DFT results

We ran rev-vdW-DF2 on SiHCl<sub>3</sub>(ads) → SiHCl<sub>2</sub>(ads) + Cl(ads) on the Rh(100) surface (remark: this method missed its lab check; it probably has a faster way to split; further bonds break past the saddle) and found that its activation barrier from the adsorbed reactant is 0.09 eV and its energy of the transition state relative to the gas-phase reactant is -0.53 eV.

When the reaction Co(acac)3* → Co(acac)2* + acac* on Si-terminated CoSi2(111) precovered with 5.4 Cl per nm² (1.49 nm² cell, acac: acetylacetonate) is calculated with optB88-vdW//rev-vdW-DF2 (remark: the same calculation in rev-vdW-DF2 missed its lab check on clean surfaces' barriers; the barrier may be far too high, as the path may not begin at the reactant's lowest pose; a lower path may have been missed; DFT didn't follow the whole path), the activation barrier from the adsorbed reactant is 0.77 eV and the energy of the transition state relative to the gas-phase reactant is -0.66 eV.

When the reaction IrCp(CO)2* → Ir(CO)2* + (Cp)* on Ir(111) precovered with 3.7 NH per nm² (1.61 nm² cell) is calculated with rev-vdW-DF2 (remark: this method missed its lab check on clean surfaces' barriers; an adsorbate's ring lies on the surface, and has nearly left its metal; the layer has a lower arrangement that the search missed; the search may have missed a lower arrangement of the layer), the activation barrier from the adsorbed reactant is 0.44 eV.

We ran r²SCAN+rVV10//rev-vdW-DF2 on HCOOH* → COOH* + H*, Ru(0001), 1.3 chd nm⁻² precoverage (1.59 nm² cell, chd: 1,3-cyclohexadiene) (remark: the same calculation in rev-vdW-DF2 missed its lab check on clean surfaces' barriers; the search may have missed a lower arrangement of the layer) and found that its activation barrier from the adsorbed reactant is 0.02 eV and its reverse activation barrier from the separately adsorbed products is 0.93 eV.

We ran r²SCAN+rVV10//rev-vdW-DF2 on the reaction Mo(CH2CHCH2)Cp(CO)2* → Mo(CH2CCH2)Cp(CO)2* + H* on Mo(321) (remark: the same calculation in rev-vdW-DF2 missed its lab check; an adsorbate's ring lies on the surface, and has nearly left its metal; the barrier may be too low, as DFT didn't follow the whole path; the barrier may be far too high, as the path may not begin at the reactant's lowest pose) and found that its activation barrier from the adsorbed reactant is 0.80 eV.

We ran optB88-vdW//rev-vdW-DF2 on the reaction Ni(iPr-dad)2* → Ni(CH3CH(CH3)NCHCHNC(CH3)CH3)(iPr-dad)* + H* on Ni/Si-terminated NiSi(010) (axes b < a < c) (iPr-dad: 1,4-diisopropyl-1,4-diazabutadiene) (remark: the same calculation in rev-vdW-DF2 missed its lab check) and found that its activation barrier from the adsorbed reactant is 1.10 eV and its energy of the transition state relative to the gas-phase reactant is -2.30 eV.